Computed values

According to r²SCAN, the (201)[010] symmetric tilt grain boundary in β-Sn (remark: r2SCAN puts another bulk phase lower; a lower structure may exist; may depend on the cell's size; the boundary is a wide layer) has a minimum Sn-Sn distance of 2.95 angstrom.